With unimolecular rate theory on PBE0-D3(BJ), we obtain for gaseous Al(CH3)Br2 (10 Pa in 100 Pa of N2) (remark: the same calculation in ωB97M-V missed its lab check on main-group rates) a log₁₀ k_uni,tot (s⁻¹), upper bound for one-step decomposition at T = 100 °C of -28.4.